Computed values

A Lu atom occupying a Sc lattice site (Lu<sub>Sc</sub>) in Sc<sub>2</sub>Zn<sub>3</sub>In<sub>3</sub> in Pmmm (1 in 8) was studied in DFT-HSE06, where its density of states within about 0.4 eV of the Fermi energy equals 0.385 states/eV per atom.
Within DFT-PBEsol, IrRhAl<sub>4</sub> in C2/m is found to have a formation enthalpy of -0.76 eV per atom.
Within DFT-r2SCAN, neutral antisite As on the Mn sublattice (As<sub>Mn</sub>) in RbMnAs in P4/nmm (24-atom cell) is found to have a density of states within about 0.4 eV of the Fermi energy of 0.287 states/eV per atom, a spin polarisation near the Fermi level of -6.71 %, a net spin magnetic moment per cell of 5.676 μB and a largest local spin magnetic moment μ<sub>spin</sub> of 3.889 μB.
Within DFT-r2SCAN, a neutral In vacancy (V<sub>In</sub>) (site 3 of 4) in Au<sub>3</sub>Ag<sub>5</sub>In<sub>4</sub> in P3m1 (48-atom cell, from the pure elements) is found to have a defect formation energy of 0.08 eV.
BaAl<sub>2</sub>O<sub>4</sub> in P2<sub>1</sub>/m was studied in DD-r2SCANH, where its median of the optical transition energies equals 14.76 eV.
Within DFT-HSE06, RuIrO4 in I41md (remark: doubtful: it includes the strain energy of another functional's geometry) is found to have a formation enthalpy of -0.88 eV per atom.
Within PET-OMAD-S (machine-learned potential), the (0001) surface of Rh2In3 in P-3m1 (5.5 Å film) is found to have a surface formation energy of 1.09 J/m^2.
Within DFT-HSE06, the Al<sub>6</sub>PAs<sub>5</sub>(010) surface in Cm (6.0 Å film) is found to have an E<sub>vac</sub> − E<sub>VBM</sub> of 5.89 eV.
Within DFT-r2SCAN, a neutral Sn vacancy (V<sub>Sn</sub>) in CdZn<sub>3</sub>Sn<sub>2</sub>O<sub>8</sub> in R-3m (28-atom cell) is found to have an average outward movement of the atoms coordinating the defect site of 0.246 Å and a largest displacement magnitude among host-lattice atoms of 0.320 Å.
Within DFT-HSE06, Ir substituting for Ru in CaRuGa2 in R-3m (1 in 8) is found to have a density of states within about 0.4 eV of the Fermi energy of 0.375 states/eV per atom.
CaAg<sub>2</sub>GeS<sub>4</sub> in I222 was studied in BEEF-vdW, where its calculated band gap E<sub>g</sub> equals 0.44 eV.
the Ta<sub>2</sub>W<sub>3</sub>Mo<sub>4</sub>(11-20) surface in P-3m1 (4.5 Å film) was studied in DFT-HSE06, where its calculated band gap E<sub>g</sub> equals 0.00 eV.
ZrTiW<sub>2</sub>Si<sub>8</sub> in C222 was studied in OFR2, where its density of states within about 0.4 eV of the Fermi energy equals 0.310 states/eV per atom.
Within SevenNet-l3i5 (machine-learned potential), MgCo<sub>2</sub>B<sub>2</sub> in I4/mmm is found to have a formation enthalpy of -0.29 eV per atom.
Within v2-sregTM, V<sub>2</sub>PdAgS<sub>4</sub> in P-3m1 is found to have a density of states within about 0.4 eV of the Fermi energy of 0.430 states/eV per atom.
Within BEEF-vdW, the TiVInC(11-20) surface in P6<sub>3</sub>mc (7.6 Å film) is found to have a density of states within about 0.2 eV of the Fermi energy of 0.703 states/eV per atom.